Computed values

Formula; Case; Theory; Remark; Initial-state O 1s BE with the defect minus that without it, for one atom 1.7 Å from the defect center [eV]; Initial-state O 1s BE with the defect minus that without it, for one atom 2.0 Å from the defect center [eV]; Initial-state Ga 2p BE with the defect minus that without it, for one atom 2.2 Å from the defect center [eV]; Initial-state Ga 2p BE with the defect minus that without it, for one atom 2.4 Å from the defect center [eV]; Initial-state O 1s BE with the defect minus that without it, for one atom 2.5 Å from the defect center [eV]; Initial-state Ga 2p BE with the defect minus that without it, for one atom 2.8 Å from the defect center [eV]
amorphous HfO2 film on amorphous InGa3Zn2O8; "O vacancy with added 2 H (charge +2; 5.9 Å into the amorphous InGa3Zn2O8 from the interface; nearest its centre are H at 1.0 Å, O at 1.7 Å and H at 1.8 Å) in a stack"; PBEsol on HSE06 geometries; "atoms' shifts narrowly missed their lab check; one small model of the interface; includes a wider rearrangement of the stack; atoms move off their sites; the passivant doesn't stay bonded at the defect"; 2.16; 0.05; 0.33; 0.64; 1.30; 0.69